- 4H-ZnS, starting from P63mc structure 2: DFT-r2SCAN energy relative to the P63mc (form 1) structure 0.66 meV/atom
- 3C-SiC: DFT-r2SCAN (remark: doubtful: it includes the strain energy of another functional's geometry) energy relative to the P63mc (form 1) structure 0.01 meV/atom